DFT results

Ca2HfO4 [Pbam, #55] was studied in DFT (r2SCAN), where its formation energy from the elements equals -3.53 eV atom⁻¹.